Computed values

formula & case & functional & remark & nearest-neighbour Co–Al spacing (minimum) [Å] & nearest-neighbour Co–Ni spacing (minimum) [Å] & Co solute Bader net charge [e] & additional expansion perpendicular to the boundary plane vs. the clean boundary [Å] \\
\hline
Co-substituted Σ5 (210)[001] STGB (Ni site) of CsCl-type NiAl & 2.73 solutes per nm² of boundary & r2SCAN & the solute's site lies off the boundary plane & 2.46 & 2.72 & -1.73 & 0.02 \\